Calculated properties

## Cu₃Al (Pmmn), unsupported (100) film with a thickness of 1.26 nm, made, with the a axis shorter than b, 6 atomic layers, 300 K, current along [001], by projection on atomic spheres
DFT (r2SCAN) results
share of the ballistic conductance (layer 1 from the top, Al/Cu): 17.9 %
share of the ballistic conductance (layer 2 from the top, Al/Cu): 16.7 %
share of the ballistic conductance (layer 3 from the top, Al/Cu): 15.5 %

## Cu₂Al₃ (P3̄m1), unsupported (101̄0) film with a thickness of 2.91 nm, made, 25 atomic layers, both faces Al-terminated, 300 K, current along [1-210], by projection on atomic spheres
DFT (r2SCAN) results
share of the ballistic conductance (layer 7 from the top, Al): 1.0 %
share of the ballistic conductance (layer 8 from the top, Al/Cu): 4.7 %
share of the ballistic conductance (layer 9 from the top, Al/Cu): 4.8 %
share of the ballistic conductance (layer 10 from the top, Al): 1.1 %
share of the ballistic conductance (layer 11 from the top, Al/Cu): 4.8 %
share of the ballistic conductance (layer 12 from the top, Al/Cu): 4.8 %

## cobalt (Co) (P6₃/mmc), freestanding 1.52-nm-diameter nanowire oriented along the [21̄1̄0] direction, 43 atoms per repeat, 300 K, current along the wire, by projection on atomic spheres
DFT-PBEsol results
remark: a lower magnetic state may have been missed
share of the ballistic conductance (on the undercoordinated atoms): 52.0 %

## trimolybdenum silicide (Mo₃Si) (Pm3̄n), freestanding 0.64-nm-diameter nanowire oriented along the [110] direction, 15 atoms per repeat, as Mo11Si4, 300 K, current along the wire, by projection on atomic spheres
DFT (r2SCAN) results
remark: magnetic here, unlike the bulk, perhaps spuriously; functionals differ widely on its moments; its moments gain little, and may vanish with more k-points; very sensitive to the Fermi level
share of the ballistic conductance (on the undercoordinated atoms): 97.0 %

## NbAs (I41md), free-standing 1.13 nm thick (112) film, 10 atomic layers, unlike faces with the top one Nb-terminated, with 3.2 O atoms/nm² adsorbed in an ordered layer on the top face, 300 K, current along [1-10], by projection on atomic spheres
DFT (r2SCAN) results
remark: magnetic here, unlike the bulk, perhaps spuriously; functionals differ widely on its moments; very sensitive to the Fermi level
share of the ballistic conductance (layer 6 from the top, As): 1.7 %
share of the ballistic conductance (layer 7 from the top, Nb): 13.7 %
share of the ballistic conductance (layer 8 from the top, As): 1.6 %
share of the ballistic conductance (layer 9 from the top, Nb): 26.5 %
share of the ballistic conductance (layer 10 from the top, As): 2.7 %

## RhAl (Pm-3m), free-standing 5.05 nm thick (110) film, 24 atomic layers, 300 K, current along [001], by projection on atomic spheres
DFT (r2SCAN) results
share of the ballistic conductance (layer 1 from the top, Al/Rh): 7.4 %
share of the ballistic conductance (layer 2 from the top, Al/Rh): 4.7 %
share of the ballistic conductance (layer 3 from the top, Al/Rh): 3.8 %
share of the ballistic conductance (layer 4 from the top, Al/Rh): 3.5 %
share of the ballistic conductance (layer 5 from the top, Al/Rh): 3.6 %
share of the ballistic conductance (layer 6 from the top, Al/Rh): 3.7 %

## Rh (Fm-3m), free-standing 3.95 nm thick (111) film, 18 atomic layers, 300 K, current along [10-1], by projection on atomic spheres
DFT (r2SCAN) results
remark: magnetic here, unlike the bulk, perhaps spuriously; functionals differ widely on its moments
share of the ballistic conductance (layer 1 from the top): 6.2 %
share of the ballistic conductance (layer 2 from the top): 5.9 %
share of the ballistic conductance (layer 3 from the top): 5.2 %
share of the ballistic conductance (layer 4 from the top): 5.4 %
share of the ballistic conductance (layer 5 from the top): 5.5 %
share of the ballistic conductance (layer 6 from the top): 5.5 %

## ScAl (Pm-3m), free-standing 1.32 nm diameter [100] nanowire, 24 atoms per repeat, as Al12Sc12, 300 K, current along the wire, by projection on atomic spheres
DFT (r2SCAN) results
remark: magnetic here, unlike the bulk, perhaps spuriously
share of the ballistic conductance (on the undercoordinated atoms): 73.0 %